* In₄GeTe₄ (No. 205): HSE06 computed least direct gap 1.07 eV
* zinc oxide (ZnO): HSE06 computed least direct gap 2.53 eV; vs experiment: band gap = 3.37 eV (wurtzite)